First-principles data

We ran LDA on the ruthenium niobium oxide RuNbO4 [P-42_1m] and found that its DOS near EF (about ±0.4 eV) is 0.361 states/eV per atom.
When a neutral W-on-Ru antisite in W2Ru3Ir3 [P-6m2] (24-atom cell) is calculated with mBEEF, the DOS near EF (about ±0.4 eV) is 0.594 states/eV per atom.
We ran PBEsol on a neutral vacant Zn site (VZn) in Y-Zn-Al compound Y3ZnAl2 [P4/mmm] (24-atom cell) and found that its DOS near EF (about ±0.4 eV) is 0.662 states/eV per atom.
When lanthanum polonide [Fm-3m] is calculated with LAK, the DOS near EF (about ±0.4 eV) is 0.684 states/eV per atom.